{"compound": "wurtzite aluminum nitride", "space_group": "P63mc, No. 186", "system": "substitutional P impurity at the N site (P_N), charge +1, spin 1/2, about C3v symmetry, nucleus: Al with 4 N at 1.86 to 1.92 Å, 4.79 Å from the atom with the most spin, mean of 3 alike", "method": "DD-PBE0 on HSE06 geometries", "remark": "the sign means little, as η is near 1", "quadrupole coupling eQVzz/h of ²⁷Al [MHz]": 5.39}
{"compound": "theta-alumina", "system": "substitutional F impurity at the O site (F_O), charge 0, spin 1/2, on the O site with 3 Al at a mean 1.79 Å, about Cs symmetry, nucleus: Al with 6 O at 1.87 to 2.00 Å, 3.35 Å from the atom with the most spin, mean of 2 alike", "method": "HSE06", "remark": "this charge is never the stable one", "quadrupole coupling eQVzz/h of ²⁷Al [MHz]": -2.89, "field-gradient asymmetry η": 0.81, "net spin on the atom (in its Voronoi cell) [electrons]": 0.005, "net s spin on the atom (in its PAW sphere) [electrons]": 0.002, "net p spin on the atom (in its PAW sphere) [electrons]": 0.002, "net d spin on the atom (in its PAW sphere) [electrons]": 0.001}